Calculated properties

pristine GaAs(110), surface Ga atom (bonded to 3 As, and to Br of the adsorbate; 0.2 Å below the adsorbate-free surface's top heavy atom) beside reacted HBr (split into Br (on Ga) and H (on As)), adsorbed at an areal density of 0.74/nm² by r2SCAN+rVV10 (remark: other products may be lower) => shortest bond length Ga-As 2.46 Å, longest bond length Ga-As 2.48 Å, bond length Ga-Br (to the adsorbate) 2.38 Å